Simulation summary

Sn2GeSi in Cm
functional: DFT-PBEsol
average volume per atom: 21.9 Å^3/atom

AgHg₂InSe₄ in I-42m, -3% biaxial strain in the (001) plane
functional: HISS
computed bandgap energy: 0.74 eV

LiCu₂SbS₄ in I-42m
functional: DFT-HSE06
remark: doubtful: it includes the strain energy of another functional's geometry
formation enthalpy: -0.52 eV/atom

Sc₃In₃Sn₂GeAl₃ in P-1
functional: rev-vdW-DF2
remark: doubtful: it includes the strain energy of another functional's geometry
ΔE_mix vs. Pmmm ScInSnAl and Pmmm ScInGeAl: 5.200 meV per atom

NbNi₂ in Cmcm, -0.8% biaxial strain in the (001) plane
functional: DFT-r2SCAN
average volume per atom: 12.9 Å^3/atom

RbK2ReO4 in I-4
functional: LC-ωPBE
computed smallest valence-to-conduction band gap at the same k-point: 9.264 eV
polycrystalline shear modulus in the Voigt-Reuss-Hill approximation: 14.39 GPa
VRH Young's modulus: 37.53 GPa
c11: 79.44 GPa
c12: 23.16 GPa
c13: 22.19 GPa

CdZn₂SSe₂ in Imm2
functional: DFT-HSE06
lattice parameter a: 4.067 angstrom
b lattice parameter: 12.15 angstrom
c lattice constant: 5.786 angstrom
density: 5.030 g/cc
mean NN distance: 2.423 angstrom
average nearest-neighbor distance around Zn (CN = 4): 2.443 angstrom

NiAg₂Cu₃ in P2/m
functional: DFT-HSE06
average volume per atom: 13.6 Å^3/atom

Cr3Si in Pm-3n, -3.6% biaxial strain in the (001) plane
functional: DFT (LDA)
density of states within about 0.2 eV of the Fermi energy: 0.628 states/eV per atom

AgCu₂Bi in Pmmn
functional: DFT-r2SCAN
remark: without LO-TO splitting
top zone-centre optical mode: 203 cm^-1

TaZn₅ in P-62m
functional: r²SCAN+SOC
density of states within about 0.2 eV of the Fermi energy: 0.487 states/eV per atom

HgAsAlSeTe₃ in P1
functional: HSEsol
computed smallest valence-to-conduction band gap at the same k-point: 1.385 eV
polycrystalline shear modulus in the Voigt-Reuss-Hill approximation: 10.61 GPa
VRH Young's modulus: 27.75 GPa
ν (Hill average): 0.307
longitudinal sound speed in the polycrystalline material: 2.539 km/s
shear sound speed (polycrystalline): 1.339 km/s

Ca₃PF₃ in P2₁/m
functional: SevenNet-0 (machine-learned potential)
lowest zone-center optical phonon frequency (negative if imaginary): -64.82 cm^-1

Mg3Y2La in P4/mmm
functional: MACE-MPA-0 (machine-learned potential)
c44: 37.67 GPa
ν (Hill average): 0.245

MgCd₃S₂Se₂ in R3m, -2% biaxial strain in the (0001) plane
functional: PET-OMat-S (machine-learned potential)
energy difference ΔE with respect to the unstrained lattice: 6.578 meV per atom
mean in-plane normal stress in the tension-positive convention: -2.495 GPa

Cd₅ZnTe₃SSe₂ in Cm
functional: Stillinger-Weber (force field)
bulk modulus B: 51 GPa